{"formula": "sapphire (Al₂O₃)", "case": "aluminum-site bismuth, charge state 0, orientational average", "xc": "r2SCAN + T-matrix and Boltzmann transport", "remark": "this method missed its lab check; may not be converged in the phonon mesh", "number density of defects degrading the 300 K lattice thermal conductivity by 10% [per cm³]": 1.1e+19, "number density of defects degrading the 300 K lattice thermal conductivity by 50% [per cm³]": 1.9e+20}
{"formula": "monoclinic HfO2", "sg": "P21/c", "case": "Si on Hf's site, net spin 1 μB at charge +1 and 0 μB at charge 0", "xc": "HISS", "remark": "this method missed its lab check", "(+1/0) CTL above the VBM [eV]": 1.11, "(+1/0) CTL below the CBM [eV]": 5.47}
{"formula": "amorphous SiO2 with 4.1 OH per nm²", "case": "reaction C4H11O3Si* + H* → Si(nBu)(OH)3 at a full inhibitor layer of butyltrihydroxysilane (bound by Si(nBu)(OH)3 + H* → SiC4H11O2* + H2O; 2.8 per nm²), 1.45 nm² cell", "xc": "transition-state theory on HSE06-D3(BJ)//r2SCAN+rVV10", "remark": "r2SCAN+rVV10 missed its lab check on layers' densities and losses; one patch of a glass that a learned potential made; the slab has a lower form", "Arrhenius-form activation energy for release of the gaseous product from the surface at 250 °C [eV]": 1.35, "log10 of the rate coefficient for desorption of the gaseous product in s⁻¹ at 250 °C": 6.4}
{"formula": "the reaction CH2CHCHCH* → CHCHCHCH* + H* on Mo(110)", "xc": "rev-vdW-DF2", "remark": "this method missed its lab check", "E_a from the adsorbed reactant [eV]": 0.30}
{"formula": "bare RuAl(110)", "case": "surface Al atom (bonded to 6 Ru and 3 Al, and to O of the adsorbate; 0.1 Å above the adsorbate-free surface's top heavy atom) beside intact adsorbed EtCOOH, coverage 1.00 per nm²", "xc": "RPBE ΔSCF on r2SCAN+rVV10 geometries", "remark": "its lab check passed, but had no case like this; its calibration, in a metal, may not carry over", "Al 2p3/2 core-level binding energy relative to E_F (calibrated against one experimental peak) [eV]": 72.35}
{"formula": "amorphous InGaZnO₄ (a-InGaZnO₄)", "case": "Ga atom (bonded to 4 O; 3.35 Å from the defect) at an O vacancy (charge +2; the missing O was bonded to 2 In and 1 Zn; nearest metals In at 1.9 Å, In at 2.3 Å, Zn at 2.4 Å, Ga at 3.4 Å and Ga at 3.5 Å)", "xc": "r2SCAN", "remark": "such values missed their lab check; a learned potential made the glass; includes a lasting rearrangement of the glass", "C_Q(⁷¹Ga) [MHz]": -18.0, "quadrupolar asymmetry": 0.81}
{"formula": "Ru(0001), with a quarter layer of O in hcp hollows (2×2)", "case": "C atom (in C2H6N; bonded to 3 H and N; one of 2 alike) of reacted Sn(NMe2)4 (split into C6H18N3Sn (on Ru) and C2H6N (on Ru)), coverage 0.99 per nm²", "xc": "r2SCAN+rVV10", "remark": "other products may be lower", "shortest C–H bond length [angstrom]": 1.09, "longest C–H bond [angstrom]": 1.10, "bond distance R(C–N) [angstrom]": 1.45, "vertical position with respect to the top non-H surface atom prior to adsorption [angstrom]": 1.7}
{"formula": "adsorbate layer of PF₃ on CoSi₂(111) with Si termination", "case": "1.12 nm² cell", "xc": "optB88-vdW//rev-vdW-DF2", "remark": "not checked against measurements", "coverage-averaged adsorption energy at 0.9/nm², per adsorbate, negative when stable [eV]": -1.17, "coverage-averaged adsorption energy at 1.8/nm², per adsorbate, negative when stable [eV]": -1.14, "coverage-averaged adsorption energy at 2.7/nm², per adsorbate, negative when stable [eV]": -1.10, "coverage-averaged adsorption energy at 3.6/nm², per adsorbate, negative when stable [eV]": -0.91, "coverage-averaged adsorption energy at 4.5/nm², per adsorbate, negative when stable [eV]": -0.75}
{"formula": "a-In-Zn-O (cation ratio In:Zn = 2:1)", "case": "In atom (neighbours O at 2.04, 2.12, 2.18, 2.25, 2.26 and 2.60 Å; nearest metal In at 3.14 Å; 5.74 Å from the defect) at an O vacancy (charge +1; the missing O was bonded to 1 In and 3 Zn; nearest metals Zn at 1.9 Å, Zn at 2.4 Å, In at 2.4 Å, Zn at 2.5 Å and In at 3.3 Å)", "xc": "HSE06 on r2SCAN geometries", "remark": "not checked against measurements; a learned potential made the glass; this method's Ga and In couplings were 30 to 70% too small in two measured radicals; the isotropic part lacks core polarization; this form is never the stable one in HSE06", "Fermi contact term for ¹¹⁵In [MHz]": 52.9, "smallest-magnitude principal value of the ¹¹⁵In hyperfine tensor [MHz]": 50.8, "principal hyperfine parameter A_ii of ¹¹⁵In (second largest in magnitude) [MHz]": 51.0, "A_max(¹¹⁵In) (hyperfine principal value of largest magnitude) [MHz]": 57.0}
{"formula": "pristine W(110)", "case": "reaction Ta(NtBu)(NMe2)3 → C10H26N4Ta* + H* (by C-H scission; Ta(NtBu)(NMe2)3 = (tert-butylimido)tris(dimethylamido)tantalum) at a full inhibitor layer of aniline (bound by aniline → C6H6N* + ½ H2; 2.0 per nm²), 1.48 nm² cell", "xc": "r2SCAN+rVV10", "transition-state Bader charge of the reacting W atom [e]": 0.21, "transition-state Bader charge of the reacting C atom [e]": 0.21, "transition-state Bader charge of the reacting H atom [e]": -0.18}
{"formula": "Pd₂Si", "sg": "#189", "case": "free-standing (101̄0) slab, 1.12 nm thick,, 14 atomic layers, both faces Pd-terminated and cut 0.34 Å above the next Si layer, 300 K, current along [0001], by projection on atomic spheres", "xc": "r2SCAN", "fraction of the ballistic conductance carried by layer 1 from the top (Pd) [%]": 8.9, "fraction of the ballistic conductance carried by layer 2 from the top (Si) [%]": 3.4, "fraction of the ballistic conductance carried by layer 3 from the top (Pd) [%]": 7.2, "proportion of the total ballistic conductance G_bal on the Pd and Si atoms of plane 4 from the top [%]": 15.2, "fraction of the ballistic conductance carried by layer 5 from the top (Pd) [%]": 5.9, "fraction of the ballistic conductance carried by layer 6 from the top (Si) [%]": 2.9}
{"formula": "dissociative electron capture by gaseous Pb(OH)₂ to form the Pb(OH)⁻ anion and neutral OH", "xc": "r2SCAN-D4//ωB97X-D3(BJ)", "remark": "not checked against measurements", "minimum energy thermochemically required for the reaction at 0 K [eV]": 2.48}
{"formula": "pristine Cu(111)", "case": "HCOOH adsorbed, 0.88 nm² cell", "xc": "r2SCAN+rVV10", "change in surface dipole moment per simulation cell upon adsorption (positive when its positive end faces outward) [e Å]": 0.35, "ΔΦ [eV]": -0.72, "adsorption-energy ZPE correction [eV]": 0.01, "harmonic adsorption entropy at 250 °C and 1 bar [J/(mol K)]": -146}
{"formula": "SrAu₃In₃", "sg": "#59", "case": "r2SCAN structure, axes a < b < c", "xc": "r2SCAN + Boltzmann transport with a constant relaxation time", "remark": "this method missed its lab check on Hall coefficients for a constant mean free path; a component's sign depends on the scattering that is assumed", "weak-field ordinary Hall coefficient at 295 K with the magnetic field along the a axis [×10⁻¹⁰ m³/C]": 4.31, "ordinary Hall coefficient for B ∥ b and ω_cτ ≪ 1 at 295 K (R_H < 0 for electrons) [×10⁻¹⁰ m³/C]": 1.24, "295 K low-field ordinary Hall coefficient (B along c, electrons negative, holes positive) [×10⁻¹⁰ m³/C]": -0.183, "295 K ordinary Hall coeff. (low field, avg. over directions, − for electrons, + for holes) [×10⁻¹⁰ m³/C]": 1.79}
{"formula": "isolated neutral Ne–Si atom pair", "case": "lowest electronic state found, relative to the separate atoms", "xc": "scalar-relativistic PBE0", "remark": "not checked against measurements", "pair potential V(r) at r = 0.1 Å [eV]": 10474.2, "pair potential V(r) at r = 0.125 Å [eV]": 7357.2, "pair potential V(r) at r = 0.15 Å [eV]": 5440.7, "pair potential V(r) at r = 0.2 Å [eV]": 3253.6, "pair potential V(r) at r = 0.25 Å [eV]": 2066.5, "pair potential V(r) at r = 0.3 Å [eV]": 1367.5}
{"formula": "gaseous VH4⁺", "case": "triplet, rearranged, cation of: vanadium tetrahydride", "xc": "ωB97X-D3(BJ)", "Hirshfeld charge q(V) [e]": 0.80, "Hirshfeld partial charge on each hydrogen atom [e]": 0.05, "net Hirshfeld spin population at the V site": 1.99, "per-atom H Hirshfeld spin population": 0.00}